At the HSE06 level, tetragonal Mg<sub>2</sub>AgAlS<sub>4</sub>(100) surface [I-42m, #121] (film thickness 14.2 Å) shows a theoretical smallest direct gap of 2.634 eV.
At the HSE06 level, orthorhombic Tl<sub>4</sub>InI<sub>5</sub> [Immm, #71] shows a theoretical smallest direct gap of 2.454 eV.
At the HSE06 level, orthorhombic Hg<sub>2</sub>ZnS<sub>3</sub>(100) surface [Cmc2<sub>1</sub>, #36] (film thickness 6.0 Å) shows a theoretical smallest direct gap of 2.517 eV.
According to optPBE-vdW, orthorhombic Pb<sub>3</sub>S<sub>2</sub>Se(100) surface [Immm, #71] (film thickness 10.5 Å) (remark: doubtful: the gap is so narrow that the bands may be crossed or inverted) has a theoretical smallest direct gap of 0.136 eV.
According to HISS, orthorhombic BiAsS<sub>3</sub>(010) surface [Pnma, #62] (film thickness 7.5 Å) has a theoretical smallest direct gap of 2.158 eV.
At the HSEsol level, tetragonal ordered Cd<sub>0.8</sub>Hg<sub>0.2</sub>Se(100) surface [I-4m2, #119] (film thickness 4.3 Å) shows a theoretical smallest direct gap of 2.461 eV.
At the PBEsol level, Ge-III(100) surface (8.9 Å thick hydrogen-passivated film) shows a theoretical smallest direct gap of 0.978 eV.
According to HSE06, the (001) surface of Sr3SeTe2 [Immm] (13.8 Å film) has a theoretical smallest direct gap of 2.362 eV.
At the HSE06+D3 level, a sheet of 4H-AgI [P63mc] (3 layers) shows a theoretical smallest direct gap of 2.792 eV and a hole mass (harmonic mean over directions) of 0.641 m_e. Experimentally, bulk AgI (wurtzite, P63mc) has a band gap of 2.8 eV (300 K).
According to PBEsol, monoclinic Ca<sub>3</sub>HfZr<sub>2</sub>N<sub>6</sub> [C2/m, #12] has a theoretical smallest direct gap of 0.682 eV.
According to HSE06, trigonal Na<sub>2</sub>SrO<sub>2</sub> [P-3m1, #164] has a theoretical smallest direct gap of 4.261 eV.
According to GW (G₀W₀@r²SCAN), monoclinic RbHS(010) surface [P2<sub>1</sub>/m, #11] (film thickness 15.1 Å) (remark: doubtful) has a theoretical smallest direct gap of 5.856 eV.
At the HISS level, hexagonal Sr<sub>3</sub>RhN<sub>3</sub>(0001) surface [P6<sub>3</sub>/m, #176] (film thickness 13.1 Å) (remark: doubtful) shows a theoretical smallest direct gap of 0.425 eV.
According to HSE03, monoclinic InNbO<sub>4</sub>(010) surface [P2/c, #13] (film thickness 11.6 Å) has a theoretical smallest direct gap of 4.648 eV.
At the GW (G₀W₀@r²SCAN) level, orthorhombic KLi<sub>2</sub>Sb [Pmmn, #59] shows a theoretical smallest direct gap of 1.917 eV.
According to HSE06, tetragonal Na<sub>4</sub>SnSe<sub>4</sub> [P-42<sub>1</sub>c, #114] has a theoretical smallest direct gap of 2.490 eV.